Simulation summary

A 2D sheet of VCrBr<sub>3</sub>Cl<sub>3</sub> was studied in DFT-PBEsol (remark: doubtful: the cell and its end members may not have kept one structure), where its mixing enthalpy ΔH<sub>mix</sub> with respect to VCrCl<sub>6</sub> and VCrBr<sub>6</sub> in the same 2D structure equals 1.395 meV/atom.